## α-cristobalite SiO2 (101) with silanol number αOH = 4.9 nm⁻² (single silanols), surface O atom (bonded to H and Si, and to Ta of the adsorbate; donating an H bond to O; level with the adsorbate-free surface's top heavy atom) beside intact adsorbed Ta(OMe)5, surface concentration Γ = 0.61 nm⁻²
PBEsol ΔSCF on r2SCAN+rVV10 geometries results
remark: its lab check passed, but had no case like this
BE(O 1s) relative to E_vac of the surface prior to adsorption (single-line experimental calibration): 538.87 eV
O 1s binding energy shift relative to the substrate peak: 0.93 eV

## atomic C on acac-precovered Mo(110) (2.3 acac/nm²), 1.75 nm² cell, acac: acetylacetonate
rev-vdW-DF2 results
remark: the layer has a lower arrangement that the search missed
shortest adsorbate-to-substrate C–Mo bond distance: 1.98 Å

## pair of neutral Lu and Re atoms in vacuum, lowest state found, referenced to the free atoms
scalar-relativistic r2SCAN results
remark: not checked against measurements
interatomic potential at 0.9 Å: 435.5 eV
interatomic potential at 1 Å: 255.6 eV

## the reaction Pt(MeCp)(CH3)3* → Pt(cyclo[C(CH2)CHCHCHCH])(CH3)3* + H* on Pt(111)
harmonic transition-state theory on rev-vdW-DF2 results
remark: this method missed its lab check on barriers
lg(k_fwd/s⁻¹) at 200 °C: 5.7
lg(k_fwd/s⁻¹) at 300 °C: 7.0
lg(k_fwd/s⁻¹) at 400 °C: 8.0
log₁₀ of the surface reaction probability per collision from the gas phase at 300 °C: 0.0

## (Zn + W)-doped rutile TiO2 (16-f.u. cell, Ti sites substituted with 1 Zn and 1 W), lowest-energy arrangement found, fully relaxed cell, Fmm2
PBEsol results
remark: not checked against measurements; its symmetry isn't settled; a negative frequency is imaginary
softest optical mode frequency at Γ (48 atoms per cell, LO-TO splitting not included): -9 1/cm
highest long-wavelength optical phonon frequency (48-atom cell, no longitudinal-transverse splitting): 856 1/cm

## SiH(GeH3)2–GeH3 + H2O (aqueous Si–Ge cleavage assisted by H3PO4, SiGe cluster model), 3 additional explicit water molecules, 1 M etchant, direct pathway without adduct formation
r2SCAN-D4/SMD//B3LYP-D4 results
remark: this method missed its lab check; ωB97M-V's barriers for Ge and SiGe are far above those from measured etch rates
effective activation Gibbs energy at 25 °C (maximum rise above the lowest preceding minimum, reactants included): 130.8 kJ mol⁻¹
log10 of the per-bond transition state theory rate in s⁻¹ at 25 °C in 1 M etchant: -10.1

## amorphous In-Zn oxide (In:Zn = 1:3), O atom (bonded to 3 In at 2.06 to 2.12 Å), defect-free, quenched sample 7
LAK on r2SCAN geometries results
remark: such values missed their lab check; a learned potential made the glass
¹⁷O quadrupole coupling constant (C_Q): 4.09 MHz

## amorphous Ga2O3, Ga atom (bonded to 4 O; 2.66 Å from the defect) at an O vacancy holding two H (charge 0; as two H on metals; the missing O was bonded to 3 Ga; nearest metals Ga at 1.9 Å, Ga at 2.2 Å, Ga at 2.6 Å, Ga at 2.7 Å and Ga at 2.9 Å)
HSE06 on r2SCAN geometries results
remark: such values missed their lab check; a learned potential made the glass
C_Q(⁷¹Ga): -10.7 MHz

## solid MgF2 (P42/mnm), etch reaction MgF2(s) + NH3(g) → MgF(NH2)(g) + HF(g)
r2SCAN+rVV10 results
ΔE_overall per atom removed: 5.69 eV

## As2Se3 with an amorphous structure, reaction As-As + HCl → As-Cl + H-As of one molecule with one As-As bond, selected As–As bond, r = 2.55 Å, low TS energy, attacked As bound to 2 Se and 1 As, leaving As bound to 1 Se and 2 As at 85° and 101° to the bond
r2SCAN+rVV10 results
remark: a learned potential made the glass; the highest of 2 saddles; a higher saddle may lie on the way
ZPE of the transition state minus that of the free gas and the empty glass: 0.03 eV

## PtAl2 (platinum dialuminide) (Fm-3m), isolated 0.83 nm thick (110) slab, 4-monolayer film, J ∥ [001], 300 K
r²SCAN results
remark: not checked against measurements
ballistic conductance per width G/W at -0.2 eV relative to the Fermi level: 7.06 G₀/nm
ballistic conductance per width G/W at -0.1 eV relative to the Fermi level: 7.27 G₀/nm
ballistic conductance per width G/W at +0.1 eV relative to the Fermi level: 6.06 G₀/nm
ballistic conductance per width G/W at +0.2 eV relative to the Fermi level: 6.97 G₀/nm

## N on O's site with added H near the interface of amorphous Al2O3 on bixbyite In2O3(001), 2.5 Å into the bixbyite In2O3 from interface 1
TASK results
remark: one site in one model; a metastable level in HSE06; the passivant doesn't stay bonded at the defect; includes a wider rearrangement of the stack; an unsure charge correction; its depth differs with its charge; the same calculation in HSE06 missed its lab check
(+5/+4) charge-transition level measured from the valence-band top of bixbyite In2O3: 1.56 eV
(+4/+3) charge-transition level measured from the valence-band top of bixbyite In2O3: 1.54 eV

## otherwise H-terminated Si(111), band of the antisymmetric Si-Cl stretch of Cl bonded to Si (one mode per cell) at the reacting site after the step SiHCl3(g) → SiHCl2* + Cl* (at two neighbouring top atoms (bare Si and bare Si)), in-plane cell area of 1.2 nm²
r2SCAN+rVV10 results
remark: the product may have lower forms
average bond length for the stretching mode: 2.049 Å
longitudinal interatomic force constant (Cartesian IFC) of the bond: 14.8 eV/Å²

## clean Ag(111) single-crystal surface, ordered monolayer of the carboxylic acid C12H22O2 (R-COOH → RCOO* + ½ H2, R = undec-10-enyl), molecular coverage 3.97 nm⁻², 2 per periodic cell
optB88-vdW on rev-vdW-DF2 geometries results
remark: not checked against measurements; noisy by about 0.05 eV
substrate work function before coating: 4.81 eV

## RhCl(PF3)(a) → RhCl(a) + PF3(a) on the rhodium (100) surface
harmonic transition-state theory on optB88-vdW//rev-vdW-DF2 results
remark: the same calculation in rev-vdW-DF2 missed its lab check on barriers; an earlier saddle may be higher
lg(k_fwd/s⁻¹) at 200 °C: 11.0
lg(k_fwd/s⁻¹) at 300 °C: 11.2
lg(k_fwd/s⁻¹) at 400 °C: 11.4
log10 of the reverse rate coefficient in s⁻¹ per surface site at 300 °C, for unit coverages of the reacting species: 9.9

## gaseous NCl3, name: nitrogen trichloride
G0W0@ωB97X-D3(BJ)//ωB97X-D3(BJ) results
binding energy of occupied level 1, counted from the highest, with levels of like energy grouped: 10.6 eV
binding energy of occupied level 2, counted from the highest, with levels of like energy grouped: 11.8 eV
binding energy of occupied level 3, counted from the highest, with levels of like energy grouped: 12.3 eV
binding energy of occupied level 4, counted from the highest, with levels of like energy grouped: 13.3 eV
binding energy of occupied level 5, counted from the highest, with levels of like energy grouped: 15.8 eV
binding energy of occupied level 6, counted from the highest, with levels of like energy grouped: 17.1 eV

## decomposition of SiHCl3* to SiHCl2* + Cl* over silicon-terminated CoSi2(111) with preadsorbed cobalt (5.4 atoms/nm²), in-plane cell area 1.12 nm²
rev-vdW-DF2 results
remark: the program warned about an electronic state; DFT didn't follow the whole path
Si-Cl separation at the saddle point for the dissociating bond: 2.09 Å
modulus of the imaginary harmonic frequency of the transition structure on a rigid slab: 131 1/cm
net adsorbate charge at the transition state from Bader analysis: -0.15 e
ZPE difference between transition state and initial state: -0.01 eV

## wurtzite ZnO (P63mc), N on O's site next to S on O's site, charge +2, spin 1/2, about C1 symmetry, nucleus: Zn with 3 O at 1.92 to 1.95 Å and 1 S at 2.33 Å, 3.24 Å from the atom with the most spin
r2SCAN on HSE06 geometries results
CQ(⁶⁷Zn): 25.9 MHz
spin-up minus spin-down electron count in the atom's Voronoi cell: 0.006 electrons

## bare tetragonal SrTiO3(001), TiO2-ended, ordered monolayer of the thiol C6H6S (R-SH → RS* + H*, R = phenyl, H* on a surface anion), molecular coverage 2.2 nm⁻², 2 per periodic cell
rev-vdW-DF2 results
mean number of adsorbate–substrate bonds: 1.5 per molecule
mean bonding distance between sulfur in the molecule and titanium in the surface: 2.41 Å
adsorbate–substrate bond distance r(C–Ti): 2.85 Å

## otherwise unpassivated Ge(001)-(2×1), reaction SiH2CH3* → SiH(CH3)* + H* (decomposition of an adsorbed fragment; the group's H moves to a surface Ge atom that is bonded to its site, and its Si atom bonds to a surface Ge atom that is bonded to its site) at neighbouring atoms of two dimers in one row (Ge-SiH2CH3 and Ge-H), A = 2.56 nm² per surface cell
r2SCAN+rVV10 results
remark: this method missed its lab check on barriers; a state with two lone dangling bonds may have a lower, spin-polarized form; the reference surface relaxed to a lower form
barrier height: 0.58 eV
activation energy of the reverse reaction: 0.42 eV

## gas-phase dissociative electron attachment e⁻ + YCl2(NHtBu) → YCl(NHtBu)⁻ + Cl
PBE0-D3(BJ)//ωB97X-D3(BJ) results
remark: not checked against measurements
thermochemical threshold Eth(0 K): 4.32 eV

## solution equilibrium [Mn(H2O)6]^3+ + C5H7O2^- <=> [Mn(C5H7O2)(H2O)4]^2+ + 2 H2O with water as the solvent, ligand, in any protonation state: acetylacetonate
r2SCAN-D4/SMD//B3LYP-D4 with 12 explicit outer waters results
remark: the same calculation in ωB97M-V/SMD missed its lab check; the method's mean absolute error on like measurements is 2.9 log units
common logarithm of the equilibrium binding constant at 25 °C: 17.9

## aqueous HCl etching of the Hf–O bond of Hf(OH)3-OAl(OH)2(H2O) (cluster model of doped/mixed HfO2), 1 M pre-complexed etchant, +3 explicit H2O, direct reaction, no adduct formed
LC-ωPBE-D3(BJ)/SMD//B3LYP-D4 results
remark: this method missed its lab check; the metal has fewer neighbors than in many solids, so may react far more easily than its film; the metal may hold too few waters; ωB97M-V's barriers on metals are below measured ones; forms with a further bridge, which can be much lower, were left out
overall free-energy barrier ΔG‡ (25 °C, largest climb from the reactants or any earlier minimum, even an off-pathway one): 58.6 kJ mol⁻¹
log10(k_Eyring/s⁻¹) per bond at 25 °C with 1 mol/L pre-associated etchant: 2.5

## aqueous-phase oxidation of GeH2(OH)-SiH3 at its Ge-Si bond by a peracetic acid/HF mixture (SiGe cluster model), 3 extra explicit H2O, preassociated etchant at 1 mol/L, multistep oxidation
LC-ωPBE-D3(BJ)/SMD//B3LYP-D4 results
remark: this method missed its lab check; ωB97M-V's barriers for Ge and SiGe are far above those from measured etch rates
effective activation Gibbs energy at 25 °C (maximum rise above the lowest preceding minimum, reactants included): 105.7 kJ mol⁻¹
log10(k_Eyring/s⁻¹) per bond at 25 °C with 1 mol/L pre-associated etchant: -5.7

## Cu-Al compound Cu3Al (Pmmn), isolated 0.63 nm thick (100) slab, setting with b longer than a, 3-atomic-layer film
PBEsol on rescaled r2SCAN geometries results
density of states at the Fermi level: 0.387 states/(eV atom)

## amorphous oxide with a metal composition of In:Ga:Zn = 1:2:1, O atom (bonded to 3 In and 1 Ga; 3.71 Å from the defect) at an O vacancy with one H 3.9 Å away (charge -1; as H on metal; the missing O was bonded to 1 In and 2 Ga; the metals nearest to the vacant site are In at 1.4 Å, Ga at 1.7 Å, Zn at 2.2 Å, Ga at 2.8 Å and Zn at 3.6 Å)
LAK on r2SCAN geometries results
remark: such values missed their lab check; a learned potential made the glass; metals trap two of the electrons, and in HSE06 such forms are almost never as stable as charge +1; the sign means little, as η is near 1
¹⁷O quadrupole coupling constant (C_Q): 2.13 MHz

## indium substituting for aluminum near the interface of amorphous Al2O3 on amorphous In3GaZn2O8, 0.3 Å into the amorphous Al2O3 from interface 1, at a site bonded to 4 O, Fermi level at the VBM of amorphous In3GaZn2O8, against tetragonal In and fcc Al
r²SCAN results
remark: one site in one model; not checked against measurements
formation energy (q = 0): 4.41 eV

## a Si vacancy near the interface of nitrided SiO2 on the polar faces of 4H-SiC, 3.2 Å into the 4H-SiC from interface 1, the Si face, (0001), of 4H-SiC against nitrided SiO2, at a site bonded to 4 C
r²SCAN results
remark: one site in one model; a metastable level in HSE06; the defect moves or rebonds away from this site; its rebonding leaves an atom further out short of a bond; the same calculation in HSE06 missed its lab check
Fermi level above the 4H-SiC VBM at which charge states +1 and -1 have equal formation energy: 1.33 eV

## MoN (molybdenum mononitride) (Pnma), iron impurity atoms dissolved, chemical potentials bounded by the elemental phases or spontaneous vacancy formation, competing compounds not considered
r²SCAN results
remark: this method missed its lab check; the perfect host can distort, which makes this less sure; this route is in doubt
Mo-rich equilibrium activation enthalpy of diffusion via V_Mo, with its most stable site as the zero of energy: 3.25 eV
Q (V_Mo mechanism, equilibrium, N-rich, from the most stable site): 2.22 eV

## amorphous In-Ga-Zn oxide (In:Ga:Zn = 2:3:1), In atom (bonded to 5 O at 2.05 to 2.42 Å), defect-free, quenched sample 4
LAK on r2SCAN geometries results
remark: such values missed their lab check, which had only other elements; a learned potential made the glass
¹¹⁵In C_Q: 315 MHz

## surface reaction SiF2I2_ads → SiF2I_ads + I_ads on Ti5Si3(0001), Si/Ti termination
harmonic transition-state theory on optB88-vdW//rev-vdW-DF2 results
remark: the same calculation in rev-vdW-DF2 missed its lab check on barriers; the program warned about an electronic state; it probably has a faster way to split
log10 of the reverse rate coefficient in s⁻¹ per surface site at 300 °C, for unit coverages of the reacting species: -4.5
log₁₀ of the surface reaction probability per collision from the gas phase at 300 °C: 0.0

## acidic Cd–Se hydrolysis (cluster: Cd(OH)(H2O)2-SeH, model for: CdSe, etchant: aq. H3O⁺), explicit solvation by 3 extra waters, 1 molar etchant, hydrolytic mechanism
r2SCAN-D4/SMD//B3LYP-D4 results
remark: this method missed its lab check; a structure keeps a stray imaginary mode; includes the metal's uptake of water; the metal may hold too few waters
Gibbs energy of the transition state relative to the separated reactants (2 Cd-O bonds form and Cd-Se breaks, 25 °C): -3.7 kJ/mol